DFT results

## I41/amd TiO2(112) on Pa-3 FeS2(100)
r²SCAN+rVV10 results
work of separation: 1.79 J/m²
shortest distance across: 1.98 Å
interface dipole: 0.380 eV